Simulation summary

methylated a-SiO2 slab modeling SiOCH, bearing 2.8 Si-CH3 groups and 1.4 OH groups per nm², tetrakis(ethylmethylamido)hafnium adsorbed, A = 1.45 nm² per cell; transition-state theory on rev-vdW-DF2//r2SCAN+rVV10 (remark: not checked against measurements; one patch of a glass that a learned potential made; the slab may have a lower form); Arrhenius activation energy of molecular desorption (250 °C): 0.90 eV; log10 of the rate constant of molecular desorption in s⁻¹ (150 °C): 9.6; log10 of the rate constant of molecular desorption in s⁻¹ (250 °C): 11.7; log10 of the rate constant of molecular desorption in s⁻¹ (350 °C): 13.1
gas-phase electron–CF3CH2OH collision process yielding the CF2CH2OH⁺ fragment ion, a neutral F atom and 2 free electrons, parent molecule: 2,2,2-trifluoroethanol; B2GP-PLYP-D3(BJ)//ωB97X-D3(BJ) (remark: this method's mean absolute error is over its lab check's limit); thermochemical threshold energy at 0 K: 13.20 eV
amorphous gallium zinc oxide (2:1 Ga:Zn) with one O replaced by Cl, site: O, original bonds: O–Ga 1.86 Å, O–Ga 1.92 Å, O–Ga 2.02 Å; HISS (remark: a learned potential made the glass; not checked against measurements; one site in one model); transition level below conduction band (+1/-1): 0.26 eV
single Sr atom on freestanding 1H-MoS2 monolayer with two adjacent S vacancies in the top S layer; HSE06+rVV10 on r2SCAN+rVV10 geometries (remark: not checked against measurements); barrier to pass through the sheet from where it lands (from above): 7.68 eV; barrier to pass through the sheet from where it lands (from below): 6.82 eV
silicon oxycarbide (amorphous, 9 at% C, 0 at% H, model formula Si42C10O64), one NO molecule, bottleneck site of one cell, centred 1.6 Å from the nearest atom of the original gas-free glass, encircled by 6 Si, 1 C and 5 O ring atoms, nearest contact oxygen to oxygen at 2.27 Å; r2SCAN+rVV10 (remark: not checked against measurements; the glass is a bond-switching model; the search can miss sites where the gas takes an electron or reacts); barrier to permeation (highest point of the easiest path through the glass, relative to the free gas): 2.05 eV; barrier to diffusion (highest point of the easiest path through the glass, relative to the lowest site): 2.43 eV; zero-point correction to the barrier to permeation: 0.07 eV
beta-Ga2O3 [C2/m], Ga vacancy, on Ga bonded to 4 O at 1.84 Å on average, magnetization 1 μB per cell at charge -2 and 0 μB per cell at charge -3, not the lowest-energy form at charge -3; DD-r2SCAN (remark: one charge is never the lowest (negative U); an unsure charge correction; the host also self-traps holes; such barriers missed their lab check, and real ones can be far lower); Marcus capture barrier (hole capture at charge -3): 0.63 eV
the gas-phase ion-pair formation e⁻ + TeO2(OH) → TeO(OH)⁺ + O⁻ + e⁻; CCSD(T)//ωB97X-D3(BJ) (remark: not checked against measurements); thermochemical threshold energy at 0 K: 9.75 eV
amorphous gallium zinc oxide with an atomic Ga:Zn ratio of 1:1, O atom (neighbours Ga at 1.83 Å (which has 4 O), Zn at 1.94 Å (4 O), Zn at 2.02 Å (4 O); 3.4 Å from the defect) at an O vacancy (charge 0; the missing O was bonded to 1 Ga and 3 Zn; nearest metals Ga at 1.6 Å, Zn at 1.8 Å, Zn at 2.5 Å, Zn at 2.7 Å and Ga at 3.6 Å); LAK ΔSCF on r2SCAN geometries (remark: not checked against measurements; a learned potential made the glass); core-level O 1s binding-energy shift (relative to its element's mean in the defect-free film): -1.14 eV
slab model of the tetragonal HfO2 (112) surface (P42/nmc, free-standing, 8 cation layers), orientation given for a 3.6 × 3.6 × 5.2 Å bulk cell, 1×2 slab cell, adsorbate-free; r2SCAN+rVV10 (remark: not checked against measurements; it may have no barrier to the lower form; only metastable); mean bond length of O bound to 2 cations (at the surface): 1.99 Å; mean Bader charge of O bound to 2 cations (at the surface): -1.25 e; mean bond length of O bound to 3 cations (at the surface): 2.13 Å; mean Bader charge of O bound to 3 cations (at the surface): -1.31 e
bare Ru(0001), reaction HfCl4 → HfCl3* + Cl* at a full inhibitor layer of CF3COOH (bound by CF3COOH → C2O2F3* + ½ H2; 6.3 per nm²), 1.57 nm² cell, gas at 10 Pa; transition-state theory on optB88-vdW//r2SCAN+rVV10 (remark: not checked against measurements; the inhibitors move aside, over an unknown barrier; with estimated vibrations); log10 of the rate constant of the reaction from the adsorbed state in s⁻¹ (250 °C): -11.5
an interstitial N2 molecule in amorphous In-Zn oxide (In:Zn = 1:1), at a site beside a void where it rests at charge 0 as an N2 molecule, with N bonded to Zn at 2.22 Å, and N bonded to no metal, Fermi level at the conduction band minimum, against N2 gas; DFT-r2SCAN (remark: a learned potential made the glass; not checked against measurements; without dispersion; one site in one model); formation energy (charge 0): 1.32 eV
NiCl2* + Si* → NiCl* + SiCl* over the Ni-terminated δ-Ni2Si (100) surface (cell axes b < a < c); rev-vdW-DF2 (remark: the saddle is only one stage's, and another may be higher; DFT didn't follow the whole path); Ni-Cl distance in the transition state (breaking bond): 2.33 Å; Cl-Si distance in the transition state (forming bond): 2.99 Å; magnitude of the transition state's imaginary frequency (rigid slab): 28 cm-1; net Bader charge on the adsorbate in the transition state: -0.48 e; zero-point correction to the forward barrier: -0.01 eV
gas-phase dissociative ionization e⁻ + Zn(tBu)2 → Zn(tBu)⁺ + tBu + 2 e⁻; PBE0-D3(BJ)//ωB97X-D3(BJ) (remark: not checked against measurements); thermochemical threshold energy at 0 K: 8.75 eV
amorphous InGaZnO4 of low density (5.53 g/cm³), Zn atom (with a share of the trapped electrons; neighbours O at 1.97 and 2.07 Å; H at 1.93 Å; nearest metal In at 2.64 Å; 1.93 Å from the defect) at an O vacancy holding one H (charge -1; as H on metal; the missing O was bonded to 1 Ga and 2 Zn; nearest metals Ga at 1.8 Å, Zn at 2.1 Å, Zn at 2.6 Å, In at 2.9 Å and Ga at 3.1 Å); DFT-r2SCAN (remark: not checked against measurements; a learned potential made the glass; the structure isn't a minimum in HSE06; it may ionize in a larger cell; metals trap two of the electrons, and in HSE06 such forms are almost never as stable as charge +1; includes a lasting rearrangement of the glass; without the cell's charged background, about 0.2 eV higher per unit of positive charge; with the core hole its sign may differ); initial-state Zn 1s binding-energy shift (relative to its element's mean in the defect-free film): 1.03 eV; initial-state Zn 1s binding-energy shift (relative to the same atom without the defect): 0.76 eV
Si, C interstitial neighboring a substitutional Sn impurity, most stable geometry for each charge state; DFT-HSE06 (remark: a charge isn't stable at this strain); transition level above the valence band top at -2% biaxial strain in the (001) plane in the most favourable orientation (0/-1): 0.904 eV; transition level above the valence band top at +2% biaxial strain in the (001) plane in the most favourable orientation (0/-1): 0.906 eV
an isolated pair of neutral Zr and Tc atoms, lowest electronic state found, spin-unrestricted; scalar-relativistic r2SCAN (remark: spin-contaminated, so the true ground state's may differ); net number of unpaired spins (0.4 Å apart): 1; net number of unpaired spins (0.45 Å apart): 1; net number of unpaired spins (2 Å apart): 1
TiSi2 [Fddd], interstitial S, most stable site, S takes a site of Si and pushes that atom out, S next to 5 Ti and 4 Si, host Si displaced off the lattice sites, S taken from S2 gas; PBEsol on rescaled r2SCAN geometries (remark: not checked against measurements); solution energy (without zero-point energy): 1.49 eV; solution energy (with zero-point energy from r2SCAN): 1.51 eV
the reaction Ti(CH3CH(CH3)O)2* → Ti(CH3CH(CH3)O)* + CH3CH(CH3)O* on N/Ti-terminated TiN(100); harmonic transition-state theory on RPBE//rev-vdW-DF2; log10 of the forward rate constant in s⁻¹ (200 °C): -7.9; log10 of the forward rate constant in s⁻¹ (300 °C): -4.3; log10 of the forward rate constant in s⁻¹ (400 °C): -1.8; log10 of the backward rate constant in s⁻¹ (300 °C, per site at unit coverages): 8.8
uncovered (110) face of molybdenum, Al atom (bonded to 3 Cl, and to 2 Mo of the surface) of intact adsorbed AlCl3, adsorbed at a surface density of 0.89 × 10¹⁴ per cm²; RPBE ΔSCF on r2SCAN+rVV10 geometries (remark: not checked against measurements; at best metastable, as a reacted form is lower); core-level Al 2p3/2 binding-energy shift (relative to Al bonded to 3 Cl in gaseous AlCl3, after adding the adsorbate-free surface's work function): -4.28 eV
atomic F adsorbed on GaAs(100)-(2×2), ending in As-S pairs, adsorbate surface density 0.78 × 10¹⁸ m⁻²; ωB97M-V//r2SCAN+rVV10 (remark: not checked against measurements; a bond of the surface opens); adsorption energy (negative if bound): -3.20 eV; adsorption energy (against half a free F2 molecule): -2.38 eV
Cu [Fm-3m], Mg-C pair (Mg on Cu's site and interstitial C), 108 atoms in the defect-free supercell; RPBE on rescaled r2SCAN geometries (remark: not checked against measurements); binding energy (of the most stable configuration found, positive if they attract): 0.117 eV
clean a-Al2O3 slab, surface Al atom (bonded to 3 O, and to Cl of the adsorbate; 0.2 Å below the adsorbate-free surface's top heavy atom) beside reacted HfCl4 (split into Cl3Hf (on Al and O) and Cl (on Al)), adsorbed at a surface density of 0.90 × 10¹⁴ per cm²; r2SCAN+rVV10 (remark: one small patch, and a learned potential made the glass; other products may be lower); shortest bond length Al-O: 1.67 Å; longest bond length Al-O: 1.78 Å; bond length Al-Cl (to the adsorbate): 2.30 Å
anion-doped polar o-ZrO2 with 6.25% of the anion sites occupied by N and 3.12% of the O sites vacant as charge compensation, fully relaxed Zr32O58N4 supercell; r2SCAN+rVV10 (remark: the polar phase is strongly distorted; a more distorted form of the stress-free polar phase is lower); mean Bader charge of Zr: 2.66 e; mean Bader charge of N: -1.73 e; mean Bader charge of O: -1.35 e
bare MgO(100), surface Mg atom (bonded to 5 O, and to O of the adsorbate; level with the adsorbate-free surface's top heavy atom) beside intact adsorbed H2O, coverage 0.71 per nm²; r2SCAN ΔSCF on r2SCAN+rVV10 geometries (remark: its calibration, in a metal, may not carry over); core-level Mg 2p3/2 binding energy (from the vacuum level of the adsorbate-free surface, calibrated to one measured line): 53.74 eV